Computed values

[r²SCAN] Ga3V8 (space group C2/m): average Bader volume of V = 12.5 Å3, average Bader volume of Ga = 16.9 Å3